1. dimorphite (As4S3) (Pnma): vdW-DF-cx isotropic shear modulus 6.27 GPa, isotropic Young's modulus 15.5 GPa, isotropic Poisson's ratio 0.239, elastic constant C11 19.2 GPa, elastic constant C12 7.0 GPa, elastic constant C13 5.9 GPa
2. grossular (Ca₃Al₂Si₃O₁₂): DFT-r2SCAN longitudinal speed of sound 9.39 km/s, transverse speed of sound 5.51 km/s, Debye temperature 833 K; vs measured: longitudinal speed of sound = 9.31 km/s (grossular (garnet)), transverse speed of sound = 5.43 km/s (grossular, 298 K, Voigt-Reuss-Hill average), Debye temperature = 824 K (grossular garnet, 300 K)
3. monoclinic In₄(P₂S₆)₃ (P2₁/c, no. 14): vdW-DF2 lattice constant a 7.121 Å, lattice constant b 10.929 Å, lattice constant c 18.993 Å, cell angle β 107.73 degrees
4. cubic CaF₂: BEEF-vdW TO phonon at Γ 215 cm⁻¹; vs measured: zone-centre TO phonon = 266 cm⁻¹ (fluorite, F1u mode, infrared)